First-principles data

Crystal & Space group & Case & Functional & Remark & Result \\
\hline
trigonal AlGa5As4Sb2 & P3m1 & Bi_{Sb} (next to 4 Ga), 1 in 8 & HSE06 & - & theoretical gap between filled and empty levels 0.172 eV \\
tetragonal CuSr2LiO4 & P4/mmm & neutral Cu_{Li}, 32-atom cell & PBE0-1/3 & doubtful: the run may have ended in a false, metastable or unconverged electronic or spin state & theoretical gap between filled and empty levels 0.000 eV; net spin moment of the cell 0.000 μB; largest spin moment on one atom 0.000 μB \\
orthorhombic TiCu2Rb2Te4 & C222 & Sb_{Te}, 1 in 16 & HISS & - & theoretical gap between filled and empty levels 0.785 eV; net spin moment of the cell 1 μB; largest spin moment on one atom 0.273 μB \\
chalcopyrite copper aluminum disulfide & - & Ti_{Al}, 1 in 8 & HSE06 & - & theoretical gap between filled and empty levels 2.096 eV; net spin moment of the cell 1 μB; largest spin moment on one atom 0.843 μB \\
monoclinic Sn3Pb4S4Se3 & Cm & P_{Se} (site 1 of 3), 1 in 9 & PBEsol & - & theoretical gap between filled and empty levels 0.000 eV \\
tetragonal CdPb6Te7 & I4/mmm & neutral V_{Pb} (site 3 of 3), 28-atom cell & DD-PBE0 & - & theoretical gap between filled and empty levels 0.000 eV \\
Li4RuH6 & R-3c & neutral Ru-on-Li antisite (8-fold site), 44-atom cell & HSE06 & - & theoretical gap between filled and empty levels 1.276 eV; net spin moment of the cell 1 μB; largest spin moment on one atom 0.520 μB \\
CaF2 & Fm-3m & Te substituting for Ca, 1 in 8 & PBE0-1/3 & - & theoretical gap between filled and empty levels 4.122 eV; net spin moment of the cell 2 μB; largest spin moment on one atom 0.642 μB \\
scrutinyite (lead dioxide) & - & Lu_{Pb}, 1 in 16 & vdW-DF-cx & - & theoretical gap between filled and empty levels 0.000 eV \\
orthorhombic Cd2MgSSe2 & Imm2 & Bi_{Se}, 1 in 10 & MS-PBEl & - & theoretical gap between filled and empty levels 0.208 eV \\
trigonal tellurium & P3121 & - & vdW-DF3-opt1 & - & theoretical gap between filled and empty levels 0.056 eV \\
HfZrSn2S8 & C2/m & neutral Hf interstitial, 24-atom cell & HSE06 & doubtful: a label or description may not fit the structure that was computed & theoretical gap between filled and empty levels 0.000 eV \\
triclinic Al2InAsSb2 & P1 & neutral V_{Sb} (next to 3 Al and 1 In), 24-atom cell & LAK & - & theoretical gap between filled and empty levels 0.000 eV \\
monoclinic Sn2CdPbTe4 & P2/m & neutral V_{Sn} (site 1 of 2), 32-atom cell & r²SCAN & - & theoretical gap between filled and empty levels 0.000 eV \\
trigonal Al3In3NP5 & P3m1 & Fe_{Al} (site 1 of 3), 1 in 9 & PBEsol & doubtful: the moment doesn't fit the electron count, so bands are partly filled on this k-mesh & theoretical gap between filled and empty levels 0.000 eV \\
ramsdellite titanium dioxide & - & Rh_{Ti}, 1 in 8 & DD-RSH-CAM & - & theoretical gap between filled and empty levels 3.203 eV; net spin moment of the cell 1 μB; largest spin moment on one atom 0.793 μB \\